Within DFT (r2SCAN), trigonal Na2RhF6 (P-31m) is found to have a density of 3.73 g/cc, a formation energy ΔE_cp relative to the most competing phases of 20 meV/atom and an energy of cohesion of 3.79 eV atom⁻¹.

cubic Ca3ZnO4 (I-43m) was studied in hybrid DFT (HSE06), where its theoretical minimum direct band gap equals 4.93 eV.

The (110) facet of orthorhombic Mn3Fe (Pmmm) was studied in RPBE (remark: relaxed again into space group P4/mmm), where its RPBE adsorption energy of N equals -1.14 eV.

The (010) surface of RbScW2O8 (P2/c) was studied in band alignment in G0W0 (on r2SCAN's bands), where its G0W0 ionization potential of the most stable surface equals 8.07 eV and its electron affinity χ at the G_0W_0 level equals 2.73 eV.

Within DFT (r2SCAN), cubic barium metatantalate (Fm-3m) is found to have a net magnetic moment μ of 0.00 μB per atom.

Within DFT (PBEsol), ilmenite-type sodium niobate (R-3) is found to have a net magnetic moment μ of 0.00 μB per atom.

orthorhombic lithium bismuthate (Pnna) was studied in DFT (r2SCAN), where its formation energy equals -1.33 eV atom⁻¹.

Within r2SCAN+rVV10, orthorhombic Cs3CaSn2Br9 (Pnma) is found to have a net magnetic moment μ of 0.00 μB per atom.

The neutral In vacancy (VIn) in orthorhombic Zr5Pt2In4 (Pnma) was studied in DFT (r2SCAN), where its change in total cell magnetization due to one vacancy equals 0.00 μB.

Within DFT (r2SCAN), the (10-11) surface of Ge3Se5 (P-3m1) is found to have a surface energy per unit area of 0.14 J/m².

Within hybrid DFT (HSE06), CaMgO2 (Pnma) is found to have a theoretical band-gap energy of 4.98 eV.

tetragonal ThPS (P4/nmm) was studied in r2SCAN+rVV10, where its bulk modulus B_0 equals 108 GPa.

Within r2SCAN with the RPA's correction, orthorhombic ScHfSi2 (Amm2) is found to have a RPA-corrected average energy of a set of vacancies of 2.17 eV.

Within DFT (r2SCAN), trigonal NiCu6Zn8 (P-3m1) (slab: large) is found to have an E_ads(H) from r2SCAN of -0.46 eV, an E_ads(S) from r2SCAN of -1.71 eV and a r²SCAN adsorption energy difference ΔE_H* − ΔE_S* of 1.24 eV.

tetragonal cuprous aluminum tetrachloride (P-42c) was studied in hybrid DFT (HSE06), where its formation energy equals -1.36 eV atom⁻¹.

La2Ir2O7 (Fd-3m) was studied in DFT (r2SCAN) (remark: the magnetic order is undecided), where its saturation magnetisation μ_0M_s equals 0.00 T, its modulus of the electron spin polarization P(E_F) equals 0.00 % and its energy change from FM to the most stable non-FM ordering equals -3 meV per magnetic atom.

tetragonal BaTa26W20As4 (P4/mmm) was studied in r2SCAN+rVV10, where its theoretical band-gap energy equals 0.00 eV.

cubic Ge3Sb4O12 (I-43d) was studied in DFT (r2SCAN), where its shear modulus G equals 37 GPa and its Young's modulus E equals 84 GPa.

NiMnO3 (C2/m) was studied in hybrid DFT (HSE06), where its cell volume per atom equals 10.3 Å3/atom.

Within DFT (PBEsol), Zr3Ta3C (Fd-3m) is found to have a formation energy of -0.20 eV atom⁻¹.

triclinic Hf7SnO16 (P1) was studied in hybrid DFT (HSE06), where its bandgap calculated with spin–orbit coupling (SOC) equals 5.04 eV.

tetragonal CuCd2GaTe4 (I-42m) was studied in HSE06+D3, where its formation energy equals -0.39 eV atom⁻¹.

Within DFT (r2SCAN), a He interstitial (He_i) in trigonal Zr2(CN2)N2 (P-3m1) is found to have an interstitial helium binding energy of -0.66 eV, a change in cell volume induced by one extra helium atom of 2.4 Å³ and a change in total magnetic moment of the cell on adding one He atom of 0.00 μB.

monoclinic Ca8PtGe15O40 (P2) was studied in r2SCANh, where its bandgap calculated with spin–orbit coupling (SOC) equals 3.87 eV and its formation energy ΔE_cp relative to the most competing phases equals -1 meV/atom.